Calculated properties

* tetragonal MgNScZr2 [P4/mmm], +0.8% biaxial strain in the (001) plane: DFT-PBEsol cell volume per atom 18.1 Å^3/atom
* orthorhombic ordered PbSe0.75Te0.25 [Cmmm]: DFT-r2SCAN cell volume per atom 30.8 Å^3/atom